Crystal, Symmetry, System, Theory, Remark, Result
Ca3Pt2Ga9, C2/m, "neutral Ca vacancy (12-fold site), 28-atom host supercell", PBEsol, -, density of states within about 0.4 eV of the Fermi energy 0.332 states/eV per atom
SrLaAg10, Pmmm, "Pd substitutional on Ag (site 2 of 5), 1-in-20 replacement", PBEsol, -, density of states within about 0.4 eV of the Fermi energy 0.475 states/eV per atom
SrMg6Ga2, P4/mmm, "Al substitutional on Mg (site 1 of 3), 1-in-24 replacement", HSE06, doubtful: it includes the strain energy of another functional's geometry, ΔE_sub 0.0 eV
CoPdSn2, P-3m1, "(10-10) face, slab thickness = 3.4 Å", r2SCAN, -, density of states within about 0.2 eV of the Fermi energy 0.622 states/eV per atom; electron spin polarization in an energy window around E_F -21.95 %; maximum atom-resolved spin moment 1.552 Bohr magnetons
Sc3ZnO, P63/m, "F substitutional on O, 1-in-6 replacement", PBEsol, -, ΔE_sub 1.7 eV
PtPd12Bi3, P4/mmm, "neutral Pt on the Pd site (site 3 of 5), 32-atom host supercell", WC, -, density of states within about 0.4 eV of the Fermi energy 0.812 states/eV per atom
WMoS3Te, R3m, "Bi substitutional on Te, 1-in-4 replacement", rVV10, "doubtful: the moment doesn't fit the electron count, so bands are partly filled on this k-mesh", theoretical largest energy gap near the Fermi level 0.244 eV; theoretical occupied-unoccupied gap 0.000 eV
Zr4PtAg, P4/mmm, "(1 1 0) face, slab thickness = 9.4 Å", HSE06, -, density of states within about 0.2 eV of the Fermi energy 0.716 states/eV per atom
WTi3O8, Immm, "(0 1 0) face, slab thickness = 9.8 Å", r2SCAN, -, vacuum work function 4.9 eV
Au4In2Sb, R-3m, "(10-11) surface, 6.2 Å film", PBEsol, -, theoretical bandgap 0.0 eV
Ca2Cu2PAs, P-6m2, -, PBEsol, -, lowest zone-center optical phonon frequency (negative if imaginary) 92.23 cm-1
In5N2P3, Cm, "(010) surface, 7.8 Å film", LDA, doubtful: it includes the strain energy of another functional's geometry, E_surf 0.8 J/m^2
MgHfSb, P4/nmm, "(001) surface, 14.7 Å film", PBEsol+SOC, -, theoretical bandgap 0.0 eV
ruthenium monoboride (RuB), P-6m2, "Pt substitutional on Ru, 1-in-18 replacement", r2SCAN, -, ΔE_sub 0.8 eV
SrB2PtO6, R-3, -, HSE06, -, theoretical largest energy gap near the Fermi level 4.119 eV; theoretical occupied-unoccupied gap 4.119 eV
RhNiGe, F-43m, -, HSE06, -, density of states within about 0.4 eV of the Fermi energy 0.350 states/eV per atom; Hill-averaged shear modulus G_H 60.15 GPa; Young's modulus (Voigt–Reuss–Hill average) 163.1 GPa; elastic stiffness constant C11 287.1 GPa; elastic stiffness constant C12 138.1 GPa; elastic stiffness constant C44 52.11 GPa
TaNbMoRh, F-43m, -, r2SCAN, -, length of lattice vector a 6.381 Å
Pb3STe2, C2/m, -, r2SCAN, -, atomic volume 32 Å^3/atom
Nb4Rh, R-3m, "(10-11) face, slab thickness = 11.4 Å", HISS, -, theoretical bandgap 0.0 eV
Fe5Co3, R-3m, -, r2SCAN, -, density of states within about 0.4 eV of the Fermi energy 0.319 states/eV per atom; electron spin polarization in an energy window around E_F -15.07 %; maximum atom-resolved spin moment 2.993 Bohr magnetons
AgSn, I4/m, "(1 0 0) face, slab thickness = 5.3 Å", PBEsol, -, vacuum work function 4.5 eV
GaB2N3, Amm2, -, HSE06+BSE, -, binding energy E_b of the lowest-energy direct exciton 0.472 eV; lowest optically allowed excitonic transition energy 4.074 eV; 589 nm refractive index with excitonic contributions included 2.274
CuAl2-type AgIn2, -, "Mo substitutional on In, 1-in-16 replacement", r2SCAN, doubtful, density of states within about 0.4 eV of the Fermi energy 0.403 states/eV per atom; net μ_spin per cell 2.621 Bohr magnetons; maximum atom-resolved spin moment 2.537 Bohr magnetons
Hf2TaS4Se2, P-3m1, "As substituting for S (site 2 of 2), 1 in 16", r2SCAN+D3(BJ), -, "length of lattice vector a 3.582 Å; unit cell dimension c 17.90 Å; doped-site bond distance d_avg, averaged over the 3 nearest neighbours 2.652 Å; change in average atomic volume -0.578 %"
MgZn2Se2Te, Imm2, "(1 0 0) face, slab thickness = 4.1 Å", PBEsol, -, ionization energy 5.9 eV
TlLaCu2Cl6, R-3, -, PBEsol, -, formation energy per atom -1.3 eV/atom
LaAlSi2, P-3m1, -, rev-vdW-DF2, doubtful: it includes the strain energy of another functional's geometry, formation energy per atom -0.5 eV/atom
CoPdAu2In, P3m1, "neutral In vacancy, 30-atom host supercell", HSE06, -, density of states within about 0.4 eV of the Fermi energy 0.357 states/eV per atom; electron spin polarization in an energy window around E_F -0.19 %; net μ_spin per cell 0.521 Bohr magnetons; maximum atom-resolved spin moment 2.268 Bohr magnetons
TaNi2Te3, P21/m, "two-dimensional structure, thickness 1 layer", rVV10, -, vacuum work function 4.6 eV
KSrSb, P63/mmc, "(10-10) face, slab thickness = 5.0 Å", r2SCAN+D3(BJ)-ATM+SOC, doubtful: so small a gap may close between the k-points, theoretical bandgap 0.0 eV
In2Al5As6Sb, Cm, "neutral Al vacancy (site 2 of 5), 42-atom cell, from the pure elements", PET-OMat-S (machine-learned potential), -, formation energy E_f 3.5 eV
Ti3Ir2NiIn2Al, Amm2, "(0 1 0) face, slab thickness = 6.3 Å", HSE06, -, theoretical bandgap 0.0 eV